Calculated properties

barium strontium titanium oxide BaSrTi2O6 (space group I4mm) by GGA-PBE (remark: doubtful) → hole effective mass (harmonic mean over directions) 1.260 m_0
BiAuTe2O8 (space group P2) by DFT-LDA → hole effective mass (harmonic mean over directions) 2.677 m_0
cesium rubidium tin iodide CsRbSnI6 (space group F-43m) by GGA-PBE (remark: doubtful: the gap is so narrow that the bands may be inverted) → hole effective mass (harmonic mean over directions) 0.974 m_0
MoWSSe3 (space group P3m1) by r2SCAN+rVV10 → hole effective mass (harmonic mean over directions) 0.856 m_0
Ga3AlO6 (space group R3), -3% biaxial strain in the (0001) plane by GGA-PBE → hole effective mass (harmonic mean over directions) 1.320 m_0, E(ε) − E(0) 27.16 meV/atom, mean in-plane stress σ_∥ (positive = tensile) -15.10 GPa
In3GaAl4O12 (space group R3) by GGA-PBE → hole effective mass (harmonic mean over directions) 2.784 m_0
Ge5Si11 (space group Pm), +1% biaxial strain in the (001) plane, other dimensions held by GFN1-xTB (tight binding) → hole effective mass (harmonic mean over directions) 0.240 m_0, E(ε) − E(0) 2.683 meV/atom, mean in-plane stress σ_∥ (positive = tensile) 1.838 GPa
gamma-CuI (space group F-43m) by GGA-PBE → hole effective mass (harmonic mean over directions) 0.427 m_0, polycrystalline shear modulus in the Voigt-Reuss-Hill approximation 14.40 GPa, aggregate Young's modulus Y (VRH) 38.42 GPa, second-order elastic constant C11 49.64 GPa, second-order elastic constant C12 32.86 GPa [measured: hole mass = 1.4 m_e (from emission band temperature shift, exciton-electron collision emission), C11 = 45.1 GPa (sphalerite), C12 = 30.7 GPa (sphalerite)]
β-Si3N4 by GFN1-xTB (tight binding) → hole effective mass (harmonic mean over directions) 1.701 m_0
CdMgH3F (space group Amm2) by GGA-PBEsol → hole effective mass (harmonic mean over directions) 0.631 m_0
β-NaS (space group P63/mmc), ε_biax = +3% in the (0001) plane by GGA-PBE (remark: doubtful) → hole effective mass (harmonic mean over directions) 1.046 m_0
Mg2SSe (space group R-3m), +1.2% biaxial strain in the (11-20) plane by GGA-PBEsol → hole effective mass (harmonic mean over directions) 0.391 m_0, E(ε) − E(0) 2.506 meV/atom, mean in-plane stress σ_∥ (positive = tensile) 1.752 GPa
Al2NP (space group P-6m2) by SCAN → hole effective mass (harmonic mean over directions) 1.190 m_0
barium lead zirconium oxide BaPbZr2O6 (space group Pmm2), uniaxially strained by -1.6% along [001] by GGA-PBE (remark: doubtful) → hole effective mass (harmonic mean over directions) 1.633 m_0
Rb2Mg2SbBi (space group P4mm) by GGA-PBE → hole effective mass (harmonic mean over directions) 0.460 m_0, polycrystalline shear modulus in the Voigt-Reuss-Hill approximation 12.28 GPa, aggregate Young's modulus Y (VRH) 30.20 GPa, second-order elastic constant C11 45.52 GPa, second-order elastic constant C12 6.98 GPa
lead scandium tantalum oxide Pb2ScTaO6 (space group Amm2) by GGA-PBEsol → hole effective mass (harmonic mean over directions) 0.556 m_0, polycrystalline shear modulus in the Voigt-Reuss-Hill approximation 52.89 GPa, aggregate Young's modulus Y (VRH) 138.3 GPa, Poisson's ratio (Voigt–Reuss–Hill average) 0.307, isotropic aggregate V_P 4.599 km s⁻¹
TiGeN2O (space group Cc), [001]–[100] shear strain: +2.25% by r²SCAN → hole effective mass (harmonic mean over directions) 2.056 m_0, E(ε) − E(0) 0.628 meV/atom, σ_shear 0.581 GPa
HfTi3O8 (space group Immm) by GGA-PBEsol → hole effective mass (harmonic mean over directions) 2.358 m_0
TiSiO4 (space group C2/m), +3% uniaxial strain along [010] by GGA-PBEsol → hole effective mass (harmonic mean over directions) 1.986 m_0, E(ε) − E(0) 8.002 meV/atom, uniaxial stress σ (positive in tension) 8.868 GPa
tungsten molybdenum telluride WMoTe4 (space group P-6m2), ε_biax = +4.5% in the (0001) plane by WC (remark: doubtful: the gap is so narrow that the bands may be inverted) → hole effective mass (harmonic mean over directions) 0.976 m_0
ScInS3 (space group Cm) by GGA-PBEsol → hole effective mass (harmonic mean over directions) 1.129 m_0
CdCs2SeSO6 (space group R3m), pressure: 4.5 GPa by GGA-PBEsol (remark: doubtful) → hole effective mass (harmonic mean over directions) 2.041 m_0
barium calcium titanium oxide BaCaTi2O6 (space group I-42m), using the SrCaTi2O6 cell parameters by MS2 (remark: doubtful) → hole effective mass (harmonic mean over directions) 1.164 m_0
lithium tantalum niobium oxide Li2TaNbO6 (space group C2), uniaxially strained by +0.5% along [010] by GGA-PBE → hole effective mass (harmonic mean over directions) 1.545 m_0, E(ε) − E(0) 0.076 meV/atom, uniaxial stress σ (positive in tension) 0.776 GPa